DFT results

Compound  Case  Theory  Bader charge of Ir (ground state) [e]  Bader charge of Ir (with the core hole, counting its charge) [e]
Ir(111)-(2×2) with 0.25 ML of O in fcc sites  surface Ir atom (bonded to 9 Ir, and to O of the adsorbate; 1.2 Å below the adsorbate-free surface's top heavy atom) beside intact adsorbed O2, adsorbed at an areal density of 0.98/nm²  r2SCAN on r2SCAN+rVV10 geometries  0.22  0.05